Simulation summary

Crystal & Space group & Case & Method & Remark & Result \\
\hline
TiAgAl2 & I-4m2 & - & DFT (PBEsol) & without LO-TO splitting & highest zone-center phonon 322 cm⁻¹ \\
cubic CoPTe & No. 198 & - & r2SCAN+rVV10 & doubtful: it includes the strain energy of another functional's geometry & formation energy -0.28 eV per atom \\
rhombohedral MgTi$_2$C & No. 166 & - & PET-MAD-S 1.6 (machine-learned potential) & - & elastic constant C44 44.66 GPa; Poisson's ratio (Hill average) 0.231; longitudinal speed of sound in a polycrystal 7.151 km/s; transverse speed of sound in a polycrystal 4.229 km/s; elastic Debye temperature 563.8 K \\
SrGe2I5Br & Cm & - & r2SCAN+rVV10 & - & density 4.548 g/cm³; mean distance to the nearest neighbour 2.974 Å; lattice constant a 18.23 Å; lattice constant b 4.353 Å; lattice constant c 8.905 Å; β of the conventional cell 101.8 ° \\
MnAg4Pt4 & Cm & - & PET-OMat-S (machine-learned potential) & - & bulk modulus 140 GPa \\
monoclinic Zr$_3$Ni$_4$Si$_2$Ge$_2$ & No. 8 & - & DFT (r2SCAN) & - & volume 14.6 Å³ per atom \\
monoclinic Hf$_2$ZrV$_2$Se$_{10}$ & No. 12 & - & rVV10 & - & bulk modulus 37 GPa \\
monoclinic Ba$_3$Zn$_4$Ge$_2$(010) slab & No. 12 & 4.4 Å thick layer & DFT (PBEsol) & - & surface energy 0.73 J/m² \\
monoclinic La$_2$Pd$_3$PtAgGa$_3$ & No. 8 & - & DFT (PBEsol) & - & calculated band gap 0.00 eV \\
Br6GeScTl (11-20) & P312 & slab thickness = 7.0 Å & HISS+SOC & - & ionization energy 7.58 eV \\
Mn$_{2}$YB$_{2}$ & I4/mmm & (100) surface, 3.4 Å thick film & DFT (r2SCAN) & doubtful: it includes the strain energy of another functional's geometry & surface energy 1.92 J/m² \\
monoclinic SrCa$_3$Ge$_2$S$_8$ & No. 5 & - & DFT (PBEsol) & - & volume 25.1 Å³ per atom \\